First-principles data

Task: estimate the scalar-relativistic r2SCAN result for an isolated system of one neutral hydrogen atom and one neutral yttrium atom (collision treated classically, repulsive wall only, lowest state found, as a function of relative translational energy) (remark: not checked against measurements).
Answer: elastic momentum-transfer cross section Q_m at 100 eV 1.11 Å², elastic momentum-transfer cross section Q_m at 300 eV 0.492 Å², elastic momentum-transfer cross section Q_m at 1000 eV 0.161 Å² and elastic momentum-transfer cross section Q_m at 3000 eV 0.0506 Å²